When Ga5AgMg2 in I4/mmm, No. 139 is calculated with r2SCAN, the D(E_F) is 0.39 per eV per atom.